crystal  space group  functional  remark  energy of formation [eV per atom]
Zr₂PbSi  Pmn2₁, no. 31  DFT (PBEsol)  doubtful: it includes the strain energy of another functional's geometry  -0.48